Simulation summary

crystal	symmetry	theory	remark	result
Tl2Pb2Te3	C2/m	r2SCAN+rVV10	-	calculated smallest valence-to-conduction band separation at the same k-point 1.00 eV; calculated band-gap energy (incl. SOC) 0.31 eV
C12H6O4·2H2O	P-1	HSE	-	calculated smallest valence-to-conduction band separation at the same k-point 3.66 eV; calculated band-gap energy (incl. SOC) 3.47 eV
Ag3CuF7	Cm	HSE	-	calculated smallest valence-to-conduction band separation at the same k-point 0.09 eV
NaHoP2O7	P21/c	HSE	4f levels left out	calculated smallest valence-to-conduction band separation at the same k-point 7.33 eV
LiCuI2	I-42d	HSE	-	calculated smallest valence-to-conduction band separation at the same k-point 3.79 eV; calculated band-gap energy (incl. SOC) 3.57 eV; calculated min. direct gap (incl. SOC) 3.57 eV
CeRuH5	Immm	HSE	-	calculated smallest valence-to-conduction band separation at the same k-point 1.56 eV
Li4HI5	Cm	HSE	-	calculated smallest valence-to-conduction band separation at the same k-point 4.03 eV; calculated band-gap energy (incl. SOC) 3.67 eV; calculated min. direct gap (incl. SOC) 3.71 eV
BaSrCaWO6	P222	HSE	-	calculated smallest valence-to-conduction band separation at the same k-point 4.35 eV; calculated band-gap energy (incl. SOC) 4.33 eV; calculated min. direct gap (incl. SOC) 4.33 eV